DFT results

## α-gadolinium pyrosilicate
DFT (r2SCAN) results
rms displacement along one axis at 0 K (Gd): 0.032 Å
rms displacement along one axis at 0 K (Si): 0.040 Å
rms displacement along one axis at 0 K (O): 0.057 Å